{"compound": "Al₄PSb₃", "space_group": "No. 38", "method": "r2SCAN", "calculated density [g/cm3]": 3.872, "average nearest-neighbor distance [Å]": 2.533, "unit-cell parameter a [Å]": 4.240, "b-axis length [Å]": 8.493, "lattice constant c [Å]": 12.01, "mean Al-site bond distance (CN = 4) [Å]": 2.602}
{"compound": "BaSr₂CaSe₂S₂", "space_group": "No. 10", "method": "r2SCAN", "calculated density [g/cm3]": 4.017, "average nearest-neighbor distance [Å]": 3.045, "unit-cell parameter a [Å]": 7.552, "b-axis length [Å]": 4.393, "lattice constant c [Å]": 7.565, "conventional-cell β [degrees]": 108.8}
{"compound": "WMoRhCu", "space_group": "No. 47", "method": "r2SCAN", "calculated density [g/cm3]": 13.11, "average nearest-neighbor distance [Å]": 2.665, "unit-cell parameter a [Å]": 3.696, "b-axis length [Å]": 3.842, "lattice constant c [Å]": 3.980, "mean Cu-site bond distance (CN = 12) [Å]": 2.716}
{"compound": "Li₃RhO₄", "space_group": "No. 65", "method": "r2SCAN", "remark": "not the ground state", "calculated density [g/cm3]": 4.444, "average nearest-neighbor distance [Å]": 1.967, "unit-cell parameter a [Å]": 5.878, "b-axis length [Å]": 7.975, "lattice constant c [Å]": 2.993, "mean Rh-site bond distance (CN = 6) [Å]": 1.971}
{"compound": "KCl₂F", "space_group": "No. 123", "method": "r2SCAN", "calculated density [g/cm3]": 2.194, "average nearest-neighbor distance [Å]": 2.302, "unit-cell parameter a [Å]": 3.752, "lattice constant c [Å]": 6.936, "mean K-site bond distance (CN = 4) [Å]": 2.653}
{"compound": "AuGaTe₂", "space_group": "No. 156", "method": "r2SCAN+rVV10", "calculated density [g/cm3]": 7.572, "average nearest-neighbor distance [Å]": 2.577, "unit-cell parameter a [Å]": 4.075, "lattice constant c [Å]": 15.91, "mean Au-site bond distance (CN = 4) [Å]": 2.676}
{"compound": "full-Heusler TaFe₂Al", "system": "+0.8% biaxial strain parallel to (110)", "method": "r2SCAN", "calculated density [g/cm3]": 10.40, "average nearest-neighbor distance [Å]": 2.539, "minimum distance from Ta to its nearest neighbors [Å]": 2.540, "largest Ta–ligand distance in the first coordination shell [Å]": 2.560, "strain along the (110) plane normal [%]": -0.462}
{"compound": "alpha-cristobalite GeO2", "space_group": "P41212", "method": "PBEsol", "calculated density [g/cm3]": 3.898, "average nearest-neighbor distance [Å]": 1.753, "unit-cell parameter a [Å]": 4.981, "lattice constant c [Å]": 7.185, "mean nearest-neighbour (NN) distance of germanium for a coordination number of 4 [Å]": 1.754, "observed": "a = 4.99, c = 7.06 Å (α-cristobalite type); GeO2 (tetragonal, P42/mnm): density = 6.239 g/cm³ (298 K)"}
{"compound": "Mn3Pb", "space_group": "Pm-3m", "method": "r2SCAN", "remark": "not the ground state", "calculated density [g/cm3]": 8.472, "average nearest-neighbor distance [Å]": 2.954, "unit-cell parameter a [Å]": 4.178, "mean Pb-site bond distance (CN = 12) [Å]": 2.954}
{"compound": "V₆PtCd", "space_group": "No. 200", "method": "r2SCAN", "calculated density [g/cm3]": 8.977, "average nearest-neighbor distance [Å]": 2.428, "unit-cell parameter a [Å]": 4.841, "mean Cd-site bond distance (CN = 12) [Å]": 2.725}
{"compound": "Nb₅V₂", "space_group": "No. 166", "method": "r2SCAN", "calculated density [g/cm3]": 8.043, "average nearest-neighbor distance [Å]": 2.699, "unit-cell parameter a [Å]": 4.569, "lattice constant c [Å]": 19.40, "mean V-site bond distance (CN = 8) [Å]": 2.762}
{"compound": "antiperovskite SnY₃C", "method": "r2SCAN", "calculated density [g/cm3]": 5.654, "average nearest-neighbor distance [Å]": 2.646, "unit-cell parameter a [Å]": 4.887, "mean Sn-site bond distance (CN = 12) [Å]": 3.456}